DFT results

rhombohedral Ba3As2O8 (01-12)/mullite-type Bi2Al4O9 (100) interface, fit 2 | r2SCAN+rVV10 with HSE06 band edges | VBO (Ba3As2O8 relative to Bi2Al4O9): -1.27 eV | CBO (Ba3As2O8 relative to Bi2Al4O9): 1.14 eV
rhombohedral InSe (0001)/rhombohedral KHoS2 (0001) interface | r2SCAN+rVV10 with HSE06 band edges (remark: 4f levels left out) | VBO (InSe relative to KHoS2): -1.34 eV | CBO (InSe relative to KHoS2): -3.40 eV
tetragonal HgI2 (001)/stannite Cu2CdSnTe4 (001) interface | r2SCAN+rVV10 with HSE06 band edges | VBO (HgI2 relative to Cu2CdSnTe4): -1.64 eV | CBO (HgI2 relative to Cu2CdSnTe4): -0.387 eV
tetragonal ZnGeP2 (100)/tetragonal BaO2 (001) interface | r2SCAN+rVV10 with HSE06 band edges | VBO (ZnGeP2 relative to BaO2): -0.712 eV | CBO (ZnGeP2 relative to BaO2): -2.70 eV
hexagonal SrP (10-10)/cubic InP (110) interface | r2SCAN+rVV10 with HSE06 band edges | VBO (SrP relative to InP): 0.324 eV | CBO (SrP relative to InP): 0.0780 eV
R-3m Bi2GeTe4(0001) on R-3m AgScO2(01-12) | r2SCAN+rVV10 with HSE06 band edges | VBO (Bi2GeTe4 relative to AgScO2): 0.908 eV | CBO (Bi2GeTe4 relative to AgScO2): -2.27 eV
cubic Y2O3 (110)/cubic SrS (100) interface | r2SCAN+rVV10 with HSE06 band edges | VBO (Y2O3 relative to SrS): -1.50 eV | CBO (Y2O3 relative to SrS): 0.763 eV
Pmn21 Cu3PSe4(110) on P63mc ZnO(10-10) | r2SCAN+rVV10 with HSE06 band edges | VBO (Cu3PSe4 relative to ZnO): 2.02 eV | CBO (Cu3PSe4 relative to ZnO): 0.566 eV
orthorhombic Rb2S5 (001)/cubic Si (110) interface | r2SCAN+rVV10 with HSE06 band edges | VBO (Rb2S5 relative to Si): -1.17 eV | CBO (Rb2S5 relative to Si): 0.469 eV
hexagonal AlN (11-20)/monoclinic BiVO4 (010) interface | r2SCAN+rVV10 with HSE06 band edges | VBO (AlN relative to BiVO4): 0.218 eV | CBO (AlN relative to BiVO4): 2.72 eV
cubic LiI (111)/rhombohedral YOF (0001) interface | r2SCAN+rVV10 with HSE06 band edges | VBO (LiI relative to YOF): 2.07 eV | CBO (LiI relative to YOF): 0.378 eV
I-42d CuInSe2(110) on I-42d MgGeAs2(110) | r2SCAN+rVV10 with HSE06 band edges | VBO (CuInSe2 relative to MgGeAs2): -0.0450 eV | CBO (CuInSe2 relative to MgGeAs2): -0.817 eV
R-3m Th3N4(0001) on Fd-3m Si(111) | r2SCAN+rVV10 with HSE06 band edges | VBO (Th3N4 relative to Si): -0.452 eV | CBO (Th3N4 relative to Si): 0.667 eV
rhombohedral KLuS2 (0001)/orthorhombic Bi2O2S (021) interface | r2SCAN+rVV10 with HSE06 band edges | VBO (KLuS2 relative to Bi2O2S): 0.790 eV | CBO (KLuS2 relative to Bi2O2S): 2.74 eV
hexagonal CdS (11-20)/tetragonal CuBSe2 (110) interface | r2SCAN+rVV10 with HSE06 band edges | VBO (CdS relative to CuBSe2): -1.13 eV | CBO (CdS relative to CuBSe2): -1.29 eV
orthorhombic InGaN2 (010) [wurtzite (10-10)]/rhombohedral NaLuS2 (10-14) interface | r2SCAN+rVV10 with HSE06 band edges | VBO (InGaN2 relative to NaLuS2): 0.425 eV | CBO (InGaN2 relative to NaLuS2): -1.23 eV
columbite CaNb2O6 (100)/defect chalcopyrite ZnAl2Se4 (100) interface | r2SCAN+rVV10 with HSE06 band edges | VBO (CaNb2O6 relative to ZnAl2Se4): 2.20 eV | CBO (CaNb2O6 relative to ZnAl2Se4): 4.25 eV
Fm-3m ScN(100) on F-43m HfPdSn(100) | r2SCAN+rVV10 with HSE06 band edges | VBO (ScN relative to HfPdSn): -0.231 eV | CBO (ScN relative to HfPdSn): 0.112 eV
trirutile ZnSb2O6 (100)/TiO2 (100) (P42/mnm) interface | r2SCAN+rVV10 with HSE06 band edges | VBO (ZnSb2O6 relative to TiO2): -0.604 eV | CBO (ZnSb2O6 relative to TiO2): -1.17 eV
C-type Gd2O3 (110)/cubic NaCl (110) interface | r2SCAN+rVV10 with HSE06 band edges (remark: 4f levels left out) | VBO (Gd2O3 relative to NaCl): 0.299 eV | CBO (Gd2O3 relative to NaCl): -0.995 eV
tetragonal HgCdTe2 (100) [zincblende (110)]/orthorhombic MoO3 (100) interface | r2SCAN+rVV10 with HSE06 band edges | VBO (HgCdTe2 relative to MoO3): 3.07 eV | CBO (HgCdTe2 relative to MoO3): 0.302 eV
R-3c AlF3(0001) on P63/mmc MoTe2(0001) | r2SCAN+rVV10 with HSE06 band edges | VBO (AlF3 relative to MoTe2): -9.37 eV | CBO (AlF3 relative to MoTe2): 0.167 eV
tetragonal AlInAs2 (100) [zincblende (110)]/zinc-blende ZnTe (110) interface | r2SCAN+rVV10 with HSE06 band edges | VBO (AlInAs2 relative to ZnTe): -0.0753 eV | CBO (AlInAs2 relative to ZnTe): -0.711 eV
tetragonal CuAlSe2 (101)/cubic CaF2 (111) interface, fit 2 | r2SCAN+rVV10 with HSE06 band edges | VBO (CuAlSe2 relative to CaF2): 5.34 eV | CBO (CuAlSe2 relative to CaF2): -1.84 eV
orthorhombic GeSe (001)/triclinic HfZrO4 (001) [baddeleyite (001)] interface | r2SCAN+rVV10 with HSE06 band edges | VBO (GeSe relative to HfZrO4): 3.42 eV | CBO (GeSe relative to HfZrO4): -0.616 eV
orthorhombic SrH2 (100)/cubic Ge (110) interface, fit 2 | r2SCAN+rVV10 with HSE06 band edges | VBO (SrH2 relative to Ge): -1.78 eV | CBO (SrH2 relative to Ge): 1.76 eV
P63mc AlN(11-20) on P2/c Lu2WO6(100) | r2SCAN+rVV10 with HSE06 band edges | VBO (AlN relative to Lu2WO6): 1.79 eV | CBO (AlN relative to Lu2WO6): 2.69 eV
cubic Rb2O (111)/triclinic In4Sn3O12 (001) interface | r2SCAN+rVV10 with HSE06 band edges | VBO (Rb2O relative to In4Sn3O12): 2.49 eV | CBO (Rb2O relative to In4Sn3O12): 2.46 eV
NaCl-type LiH (100)/tetragonal AlInAs2 (112) [zincblende (110)] interface | r2SCAN+rVV10 with HSE06 band edges | VBO (LiH relative to AlInAs2): -1.91 eV | CBO (LiH relative to AlInAs2): 0.659 eV
monoclinic SrSiO3 (10-1)/cubic ZrO2 (111) interface | r2SCAN+rVV10 with HSE06 band edges | VBO (SrSiO3 relative to ZrO2): -1.23 eV | CBO (SrSiO3 relative to ZrO2): 0.234 eV
rhombohedral MgPSe3 (0001)/tetragonal CuGaSe2 (101) interface | r2SCAN+rVV10 with HSE06 band edges | VBO (MgPSe3 relative to CuGaSe2): -0.915 eV | CBO (MgPSe3 relative to CuGaSe2): 0.723 eV
rhombohedral LiCoO2 (0001)/tetragonal CuAlSe2 (103) interface | r2SCAN+rVV10 with HSE06 band edges | VBO (LiCoO2 relative to CuAlSe2): -0.0146 eV | CBO (LiCoO2 relative to CuAlSe2): 1.93 eV